Compound; Symmetry; System; Theory; Remark; Electron affinity [eV]
antimony telluride; -; two-dimensional crystal; HSE; -; 4.1
Sc2In2GaN5; Immm; (010) facet, 9.1 Å film; BEEF-vdW; -; 3.6
GaAl2AsSb2; I-4m2; (100) facet, 4.2 Å film; HISS; -; 3.5
CaO3; Aea2; (010) facet, 9.1 Å film; GGA-PBEsol; -; 2.4
TeO3; R-3c; (10-10) surface, 5.7 Å film; HISS; -; 7.3
In6N3PAs2; P31m; (10-10) surface, 5.8 Å film; N12; -; 4.3
CaThBr6; Pmma; two-dimensional crystal, 2 layers; r²SCAN+rVV10; doubtful: a label or description may not fit the structure that was computed; 4.2
Ca2HgSn; Fm-3m; (110) surface, 16.0 Å film; r²SCAN; -; 3.2
sanguite (potassium copper trichloride); -; (010) facet, 13.7 Å film; HSE; not the ground state; 4.0
MgH2OCl2; Pnma; (001) surface, 11.3 Å film; HSE12; -; 2.4
gallium tantalate; Pna21; (010) facet, 13.9 Å film; GGA-PBEsol; -; 4.8
BaHAt; P4/nmm; (100) surface, 14.2 Å film; HSEsol; -; 1.5
PbSnS2; Pmmn; (100) facet, 8.2 Å film; TASK; -; 2.6
cadmium germanium nitride; -; film with its surfaces parallel to the (010) planes, about 14 Å thick (on the ordered crystal's own axes), with Mg for the outermost Cd; vdW-DF3-opt2; -; 4.7
ZnMoO4; P2/c; (001) surface, 7.3 Å film; HSE; -; 4.7
Na2AgAsS4; I-4; (100) facet, 7.0 Å film; GGA-PBEsol; -; 4.1